DFT results

Rb4Pd3Ni3S8 (C2), +1% biaxial strain in the (001) plane by PBE (remark: doubtful) => reciprocal of the direction-averaged inverse hole effective mass 3.430 m₀
strontiofluorite (strontium fluoride), (110) biaxial strain, ε = +0.5% by GW (G0W0 from PBE) => calculated VBM–CBM gap 10.16 eV